Calculated properties

KCa₄Y₃ZrSb₃Se₄Cl (P4/nmm, No. 129) by DFT-LDA → bulk modulus K 57 GPa
Ca₂ZnGa (Fm3̄m, No. 225) by r2SCAN meta-GGA → bulk modulus K 40 GPa